Compound; Space group; Theory; Electron band mass [m0]
RbCd2BO3Cl2; R32; r2SCAN meta-GGA; 0.53